Calculated properties

monoclinic SrCaPd<sub>2</sub>Ga (C2), 1:1 superlattice
functional: PET-OMat-S (machine-learned potential)
B<sub>0</sub>: 51 GPa

hexagonal GdCuSi (P6<sub>3</sub>/mmc)
functional: SOGGA
cell volume per atom: 18 Å³/atom

hexagonal YSiGe (P6/mmm), 2:2 superlattice
functional: r2SCAN
density: 5.145 g/cm3
average nearest-neighbor distance: 2.677 Å
unit-cell edge length a: 4.255 Å
cell length c: 15.61 Å
mean interatomic distance between silicon and its 3 nearest neighbouring atoms: 2.457 Å
mean interatomic distance between germanium and its 3 nearest neighbouring atoms: 2.457 Å

Cr2Rh (Fd-3m)
functional: HISS
N(E) within ~0.4 eV of E<sub>F</sub>: 0.398 states/eV per atom